DFT results

PBEsol gives C40 VSi2 (P6222) (-1% biaxial strain in the (11-20) plane) (remark: without LO-TO splitting) a top optical phonon of 444 cm-1.

PET-OMAD-S (machine-learned potential) predicts that CaH2 (Fm-3m) (remark: without LO-TO splitting) has a top optical phonon of 956 cm-1.

PBEsol predicts that B3PAsSb (Cm) (+0.8% uniaxial strain along [100]) (remark: without LO-TO splitting) has a top optical phonon of 753 cm-1.

MACE-MPA-0 (machine-learned potential) predicts that Zr3La6O2 (I4/mmm, tetragonal) (remark: without LO-TO splitting) has a top optical phonon of 303 cm-1.